Simulation summary

Q: What does HSE06 on r2SCAN geometries give for an O atom (bonded to 1 Ga and 3 Zn; 2.89 Å from the defect) at an O vacancy holding one H (charge -1; as H on metal; the missing O was bonded to 1 In, 1 Ga and 1 Zn; nearest metals Zn at 1.8 Å, In at 2.4 Å, Ga at 2.8 Å, In at 2.9 Å and Zn at 3.0 Å) in amorphous InGaZnO4 of low density (5.53 g/cm³) (remark: such values missed their lab check; a learned potential made the glass; metals trap two of the electrons, and in HSE06 such forms are almost never as stable as charge +1; includes a lasting rearrangement of the glass; the sign means little, as η is near 1)?
A: The oxygen-17 quadrupolar coupling C_Q is -2.00 MHz.